formula & space group & system & functional & remark & result & expt. \\
\hline
Ta2NbN3 & P3, #143 & - & r²SCAN & - & average volume per atom 11.4 Å3/atom & - \\
platinum disulfide & - & sheet & PW91 & without LO-TO splitting & ω_max(Γ) 329 cm⁻¹ & - \\
beta-gallium selenide & P6_3/mmc, #194 & - & PBE+D3(BJ) & - & m_e* 0.11 m_0 & electron mass 0.5 m_e (hexagonal, in the basal plane) \\
YScGaN3 & Imm2, #44 & - & AM05 & - & m_e* 0.34 m_0 & - \\
TiSi2C3 & P3m1, #156 & - & LDA & doubtful: it includes the strain energy of another functional's geometry & formation enthalpy 0.34 eV per atom & - \\
Ti4IrAu3 & P4/mmm, #123 & - & SCAN & - & calculated E_gap 0.00 eV & - \\
manganese silicon nitride & Pna2_1, #33 & - & r²SCAN & - & directionally averaged hole effective mass (harmonic mean) 1.361 m_0; max. atomic spin moment m_s 3.865 μB & - \\
In2GaAlN4 & P3m1, #156 & under 3 GPa & GGA-PBE & - & relative change in volume ΔV/V_0 -1.971 % & - \\
γ-iron orthosilicate & Fd-3m, #227 & (001) plane strained biaxially by -1.5% & GGA-PBE & - & total magnetic moment per atom 1.14 μB per atom & - \\
TaNb2HfC3 & R3m & - & r²SCAN+SOC & doubtful: it includes the strain energy of another functional's geometry & formation enthalpy -0.73 eV per atom & - \\
W3MoS4Se4 & P3m1 & - & GFN1-xTB (tight binding) & - & average volume per atom 18.0 Å3/atom & - \\
cubic cesium lead fluoride & - & - & GGA-PBEsol & - & calculated smallest valence-to-conduction band gap at the same k-point 2.824 eV & - \\
Hf3ZrO8 & Pmm2, #25 & (100) plane strained biaxially by -0.8% & GGA-PBE & - & calculated E_gap 4.36 eV & - \\
tetragonal perovskite barium titanate & - & (001) plane strained biaxially by +2% & GW (G0W0 from PBE) & - & calculated E_gap 3.24 eV & unstrained BaTiO3 (tetragonal, P4mm): band gap 3.3 eV \\
Ba2LuNbO6 & Fm-3m, #225 & - & GGA-PBE & - & calculated smallest valence-to-conduction band gap at the same k-point 2.981 eV & - \\
BaAlS2F & P4/mmm & - & GGA-PBEsol & - & bulk modulus B_0 82 GPa & - \\
hexagonal Mg2Ni & P6_222, #180 & under 20 GPa & GGA-PBE & - & relative change in volume ΔV/V_0 -18.16 % & - \\
Mg3Al2O6 & R3m & -1.6% biaxial strain in the (0001) plane & GGA-PBEsol & - & m_e* 0.35 m_0 & - \\
h-BN & P63/mmc & at 1 GPa & GFN1-xTB (tight binding) & - & m_e* 0.62 m_0 & - \\
HfAlC2 & R-3m, #166 & (0001) plane strained biaxially by +1% & MACE-MPA-0 (machine-learned potential) & - & energy relative to the unstrained structure 3.235 meV/atom; avg. in-plane stress (+ = tension) 4.527 GPa & - \\
SnGe7Si4 & Cm, #8 & (010) plane strained biaxially by -2.25% & GFN1-xTB (tight binding) & - & average volume per atom 23.5 Å3/atom & - \\
K3NaS2O8 & P-3m1 & - & LDA & - & calculated E_gap 5.34 eV & - \\
arsenic pentafluoride & I4/m, #87 & (001) plane strained biaxially by -1.6% & r²SCAN+D4 & - & energy relative to the unstrained structure 0.582 meV/atom; avg. in-plane stress (+ = tension) -0.471 GPa & - \\
BiNbO4 & Cmmm & - & GGA-PBEsol & - & m_e* 0.51 m_0 & - \\